Simulation summary

At the HSE level, an orthorhombic Cs2SnBrI3(100) slab (Immm) (film 5.8 angstroms in thickness) shows a mean distance to the nearest neighbour of 3.216 Å, a distance between the film's outermost nuclei of 3.453 Å and a shortest distance between two atoms of 2.712 Å.